crystal & symmetry & system & functional & energy relative to the unstrained cell [meV/atom] & uniaxial stress, positive in tension [GPa] \\
\hline
Ca3ScNSb2 & Immm & +0.5% uniaxial strain along [010] & MACE-MPA-0 (machine-learned potential) & 0.177 & 0.459 \\
GeO$_{2}$ & C2/m & under uniaxial strain of +0.5% in the [001] direction & DFT-PBEsol & 0.039 & 0.118 \\